* monoclinic barium molybdate (BaMoO4) (#12), (010)-oriented surface, half a plane of O termination above Ba, Mo (out of MoO2), 2 O (out of MoO2), half a plane of O and Ba2Mo2O4: r²SCAN tensile surface stress averaged over directions 0.5 N/m
* (10-10)-oriented hexagonal Rb3Nb2Br9 surface (#194), Br termination above half a plane of Rb and 4 Br: r²SCAN+rVV10 tensile surface stress averaged over directions 0.0 N/m
* PdGeSeS2 (C2/m), (20-1) surface, ending in Se over Pd: r²SCAN+rVV10 tensile surface stress averaged over directions 0.1 N/m
* (0001)-oriented hexagonal Ca10Pt7Si3 surface (#193), half a plane of Ca termination above 3 Pt: r²SCAN tensile surface stress averaged over directions 0.8 N/m